Pm-3m Ba3SnO(110) on Fm-3m Rh(110) by r2SCAN+rVV10 → work of separation 1.86 J/m², shortest distance across 2.72 Å, contact potential -2.74 eV
amorphous Mg0.6Sr0.4O1 on 4H-SiC by dielectric-dependent PBE0 (remark: a learned potential made the glass) → calculated insulator gap 5.177 eV
film of YSn₃ on AlGaN₂(0001) by DFT (r2SCAN) → interface energy 0.06 J/m²
film of HfRu on AlGaN₂(0001̄) by DFT (r2SCAN) → interface energy -0.12 J/m²
PtGe₂(110) (Pnnm) grown on SrTiO₃(100) (Pm3̄m) by r2SCAN+rVV10 (remark: this method failed a lab check: work of separation) → work of separation 0.78 J/m²
2D heterostructure PtSSe/In2Se3-oct by r2SCAN+rVV10 with HSE06 band edges → electron barrier from the lower sheet into the upper 1.406 eV
Pmmn Ag3Sn(100) on Pnma GdScO3(001) by r2SCAN+rVV10 with HSE06 band edges (remark: this method failed a lab check: a barrier's change between two metals on one substrate; 4f levels left out) → electron barrier 3.24 eV, hole barrier 3.04 eV
film of NiSb₂ on 6H-SiC(0001̄) by r2SCAN with HSE06 band edges (remark: this method failed its lab check) → electron barrier 1.02 eV, hole barrier 1.89 eV
crystalline Cu₃Ni deposited on amorphous HfO₂, with 2 interfacial O atoms per nm² by DFT (r2SCAN) (remark: a learned potential made the glass) → work function of the parted electrode 5.749 eV, unrelaxed work of separation 1.903 J/m²
SrIn₂O₄(001) (Pnma) grown on Th₃N₄(0001) (R3̄m) by r2SCAN+rVV10 → work of separation 1.34 J/m², shortest distance across 2.24 Å, interface dipole -0.98 eV
film of ZrAl₃ on Ga₂AsP(110) by DFT (r2SCAN) → interface energy 1.03 J/m²
amorphous Y₀.₇Hf₀.₃O₁.₆₅ gate dielectric on 4H-SiC by dielectric-dependent PBE0 (remark: a learned potential made the glass) → calculated insulator gap 5.894 eV